DFT results

Within MS0, BaMgAu (P-6m2) is found to have a density of electronic states g(E) within roughly 0.4 eV on either side of the Fermi level of 0.732 states/eV per atom.
Within vdW-DF2, monoclinic Ba₂Sr₂SnS₅ (Cm) (remark: doubtful: the cell and its end members may not have kept one structure) is found to have an enthalpy of mixing ΔH_mix from the I4/m end members Sr₄SnS₅ and Ba₄SnS₅ of 11.38 meV atom⁻¹.
Within M06-SX, rhombohedral Tl₂MnGeCl₆ (R3̄) (remark: not the ground state) is found to have a calculated widest DOS gap near the Fermi level EF of 3.654 eV, a calculated ε(lowest unoccupied) − ε(highest occupied) of 3.654 eV and a largest local spin magnetic moment μ_spin of 4.598 μ_B.
InAl4PSb4 (I-4) was studied in PET-OMAD-S (machine-learned potential), where its Hill shear modulus equals 26.93 GPa, its E_VRH equals 69.21 GPa, its single-crystal elastic constant C11 equals 83.34 GPa, its single-crystal elastic constant C12 equals 35.21 GPa, its single-crystal elastic constant C13 equals 41.76 GPa and its single-crystal elastic constant C33 equals 78.28 GPa.
LaPd2Au (Pmma) was studied in MACE-MPA-0 (machine-learned potential), where its V/N equals 21.1 A^3/atom.
Within HISS, the (112̄0) rhombohedral VTa₂NbC₄ surface (R3m) (7.7 Å film) is found to have a calculated band gap of 0.00 eV.
Within HSE06, a neutral F vacancy (site 3 of 4) in KHTeOF4 (P21) (32-atom cell) (remark: doubtful: two programs disagree under PBEsol) is found to have a largest local spin magnetic moment μ_spin of 0.164 μ_B.
Within r2SCAN, an As dopant on a Bi site (site 2 of 2) in rhombohedral SrBi₂HfO₆ (R3) (1 in 6) is found to have a calculated widest DOS gap near the Fermi level EF of 2.727 eV and a calculated ε(lowest unoccupied) − ε(highest occupied) of 2.727 eV.
Within LDA, a sheet of orthorhombic WSeTe (Pmmn) (1 layer) is found to have an ionization potential (IP) of 4.92 eV.
A sheet of InGa5Te4S2 (Cm) (1 layer) was studied in r²SCAN+D4 (remark: doubtful), where its ionization potential (IP) equals 5.56 eV.
Within MACE-MPA-0 (machine-learned potential), orthorhombic HfO₂ (Pbcn) is found to have a heat of formation of -3.72 eV/atom. Measurements on HfO2 (monoclinic, P21/c) find a formation enthalpy of -1144.7 kJ/mol (298 K).
Within BEEF-vdW, a Nb dopant on a W site in cubic ScWF₆ (Fm3̄m) (1 in 4) (remark: doubtful: a missing or small moment may come from starting with too little spin, or none) is found to have an energy of substitution of -3.78 eV.